- HfO2 (Pca21), C on O's site next to Sr on Hf's site, in its lowest form at each charge: DFT-HSE06 (remark: the supercell may bias an open shell's anisotropy; not checked against measurements) ∂E^f/∂ε_biax, (001) plane, tensile ε > 0, q = -1, EF = VBM -243 meV/%, dE_f/dε (uniaxial stress ∥ [100], tensile ε > 0, q = -1, EF = E_VBM) -79 meV/%
- cubic MgO (Fm3̄m), nearest-neighbor Na_Mg–Na_Mg pair, ground-state structure at each charge state q: DD-r2SCAN (remark: the supercell may bias an open shell's anisotropy; not checked against measurements) min. slope of formation energy vs. (001) biaxial tensile strain across orientational variants of the defect, charge 0 -193 meV/%, max. slope of formation energy vs. (001) biaxial tensile strain across orientational variants of the defect, charge 0 -158 meV/%, strain derivative of the defect formation energy for uniaxial stress along [110] (tensile strain positive), charge state 0, minimum over defect orientations -118 meV/%, strain derivative of the defect formation energy for uniaxial stress along [110] (tensile strain positive), charge state 0, maximum over defect orientations -30 meV/%
- sapphire (Al₂O₃), nearest-neighbor Mg_Al–C_O pair, ground-state structure at each charge state q: DFT-HSE06 (remark: the supercell may bias an open shell's anisotropy; not checked against measurements) dE_f/dε for biaxial strain in the (001) plane, tension positive, q = 0 -292 meV/%, strain derivative of the defect formation energy for uniaxial stress along [100] (tensile strain positive), charge state 0, minimum over defect orientations -151 meV/%, strain derivative of the defect formation energy for uniaxial stress along [100] (tensile strain positive), charge state 0, maximum over defect orientations -74 meV/%
- monoclinic ZrO2 (P21/c), Nb on Zr's site next to interstitial H, in its lowest form at each charge: DFT-r2SCAN (remark: the supercell may bias an open shell's anisotropy; not checked against measurements) ∂E^f/∂ε_biax, (001) plane, tensile ε > 0, q = -1, EF = VBM -82 meV/%, dE_f/dε (uniaxial stress ∥ [100], tensile ε > 0, q = -1, EF = E_VBM) -59 meV/%
- rhombohedral LaAlO₃ (R3̄c), nearest-neighbor N_O–N_O pair, ground-state structure at each charge state q: DD-r2SCAN (remark: rough, as the host's stress is far from linear; the supercell may bias an open shell's anisotropy; not checked against measurements) ∂E^f/∂ε_biax, (001) plane, tensile ε > 0, q = +3, EF = VBM -304 meV/%, rate of change of the formation energy with uniaxial-stress tensile strain along [100], q = +3, Fermi energy at the valence band edge, lowest value over orientations -83 meV/%, upper limit over orientations of the formation energy vs. tensile strain slope, uniaxial stress along [100], charge +3, Fermi energy at the valence band edge -53 meV/%
- α-quartz SiO₂ (P3₂21), nearest-neighbor C_Si–C_Si pair, ground-state structure at each charge state q: DFT-r2SCAN (remark: the supercell may bias an open shell's anisotropy; not checked against measurements) ∂E^f/∂ε_biax, (001) plane, tensile ε > 0, q = +1, EF = VBM 122 meV/%, rate of change of the formation energy with uniaxial-stress tensile strain along [100], q = +1, Fermi energy at the valence band edge, lowest value over orientations 16 meV/%, upper limit over orientations of the formation energy vs. tensile strain slope, uniaxial stress along [100], charge +1, Fermi energy at the valence band edge 83 meV/%
- HfSiO4 (I41/amd), Si on Hf's site next to a vacancy of O, in its lowest form at each charge: DFT-HSE06 (remark: the supercell may bias an open shell's anisotropy; not checked against measurements) ∂E^f/∂ε_biax, (001) plane, tensile ε > 0, q = -1, EF = VBM 20 meV/%, rate of change of the formation energy with uniaxial-stress tensile strain along [100], q = -1, Fermi energy at the valence band edge, lowest value over orientations -19 meV/%, upper limit over orientations of the formation energy vs. tensile strain slope, uniaxial stress along [100], charge -1, Fermi energy at the valence band edge 38 meV/%
- monoclinic Ga₂O₃, nearest-neighbor Zr_Ga–Fe_Ga pair, ground-state structure at each charge state q: DFT-r2SCAN (remark: the supercell may bias an open shell's anisotropy; not checked against measurements) dE_f/dε for biaxial strain in the (001) plane, tension positive, q = 0 -163 meV/%, formation energy change per unit tensile strain under [100] uniaxial stress, defect charge 0 -43 meV/%